According to r²SCAN+rVV10, a hexagonal Pt2B(0001)/fcc Pt(111) junction, lattice match 2 has a work of separation of 3.96 J/m², a shortest distance across of 2.58 Å and a contact potential of -0.415 eV.
According to r²SCAN+rVV10, Cr(110) bonded to brookite-structured TiO2(110) (remark: this method failed a lab check: a work of adhesion's change between two substrates) has a work of separation of 1.98 J/m², a work of adhesion (at most twice the metal's surface energy) of 1.98 J/m² and a contact angle of 112 degrees.
At the r²SCAN+rVV10 level, a rhombohedral LaCuO2(01-12)/tetragonal Cu2CdSiTe4(103) junction, lattice match 2 shows a work of separation of 0.852 J/m², a shortest distance across of 1.67 Å and an interface dipole of -1.64 eV.
At the HSE06 with spin–orbit coupling level, the interface of SiGe (18.75% Ge) with SiGe (62.5% Ge) grown on Si(001) shows an electron barrier from the first layer into the second of 0.171 eV, a hole barrier from the first layer into the second of -0.459 eV, a calculated first layer's gap of 0.980 eV and a calculated second layer's gap of 0.693 eV.
According to r²SCAN+rVV10 with HSE06 band edges, cubic BP(110) on rhombohedral RbIO3(11-20) has a valence offset (film less substrate) of 0.0774 eV and a conduction offset (film less substrate) of -1.56 eV.
At the r²SCAN+rVV10 level, an orthorhombic Cu2SnTe3(010)/tetragonal MoSi2(101) junction shows a work of separation of 1.42 J/m², a shortest distance across of 2.30 Å and a contact potential of -0.425 eV.
According to r²SCAN+rVV10 with HSE06 band edges, tetragonal ZrO2(001) on monoclinic TaON(100) has a valence offset (film less substrate) of -1.76 eV and a conduction offset (film less substrate) of 0.858 eV.
At the r²SCAN+rVV10 with HSE06 band edges level, R-3c Zr3O(0001) on I4122 CdAs2(110) (remark: this method failed a lab check: a barrier's change between two metals on one substrate) shows an electron barrier of 0.0558 eV and a hole barrier of 0.854 eV.
According to HSE06 with spin-orbit coupling where it matters, at 300 K, Mg2ZnS3 (Cc) has a density-of-states mass of the electrons in HSE06 of 0.25 mₑ.
At the r²SCAN+rVV10 level, a tetragonal CuInS2(103)/monoclinic AlGa3N4(010) [wurtzite (11-20)] junction shows a work of separation of 1.15 J/m², a shortest distance across of 1.90 Å and an interface dipole of 0.819 eV.
At the HSE06 with r²SCAN's spin-orbit shift level, monolayer GaGeTe stacked on monolayer MoSi2N4 shows a calculated lower sheet's gap of 2.40 eV and a calculated upper sheet's gap of 1.58 eV.
According to r2SCAN meta-GGA, ScSe5 (Cmcm) has a magnetic moment of 0.00 μB per atom.
At the r²SCAN+rVV10 level, a hexagonal ZrB2(10-11)/cubic TiC(100) junction shows a work of separation of 2.90 J/m², a shortest distance across of 1.65 Å and a contact potential of -0.356 eV.
According to r²SCAN+rVV10 with HSE06 band edges, WC-type ZrTe(10-10) on top of tetragonal FeGa3(001) (remark: this method failed a lab check: a barrier's change between two metals on one substrate) has an electron barrier of 0.428 eV and a hole barrier of 0.493 eV.
According to HSE06 with spin–orbit coupling, the interface of Al0.625Ga0.375As0.5Sb0.5 with InAsP (50% P) grown on InP(001) has an electron barrier from the first layer into the second of -0.965 eV, a hole barrier from the first layer into the second of 0.241 eV, a calculated first layer's gap of 1.56 eV and a calculated second layer's gap of 0.834 eV.
At the r²SCAN with HSE06 band edges level, ZrGe2 on Ga2AsSb(001) (remark: this method failed a lab check: a barrier's change between two contacts on one III–V crystal; this method failed a lab check: a barrier's change between two nitrides or other such compounds on Si or Ge) shows an electron barrier of 0.0980 eV and a hole barrier of 0.314 eV.